Computed values

## Cl substituting for Al at the Σ3 (112)[1-10] symmetric tilt grain boundary in CsCl-type RuAl, 4.59 solute atoms per nm²
PBEsol + Landauer transport results
remark: the same calculation in r2SCAN missed its lab check on pure metals' clean boundaries; may not be converged
specific resistance added to the clean boundary's: 0.701 fΩ m²
specific resistance: 1.32 fΩ m²
mean electron reflection probability: 64.4 %
Landauer conductance per area: 0.4868 ×10¹⁵ S/m²